SiGe9 (Imm2) by GGA-PBE => B_0 62 GPa